Computed values

Calculations on an O atom (bonded to 1 Ga and 3 Zn; 3.31 Å from the defect) at an O vacancy holding one H (charge -1; as H on metal; the missing O was bonded to 2 Ga and 1 Zn; nearest metals Zn at 1.4 Å, Ga at 1.4 Å, Ga at 2.0 Å, Zn at 3.4 Å and Zn at 3.7 Å) in non-crystalline InGaZnO4 formed by cooling at 3 kelvin per picosecond with LAK on r²SCAN geometries (remark: such values missed their lab check; a learned potential made the glass; it may ionize in a larger cell; metals trap two of the electrons, and in HSE06 such forms are almost never as stable as charge +1) yield a nuclear quadrupole coupling constant C_Q of ¹⁷O of -2.67 MHz.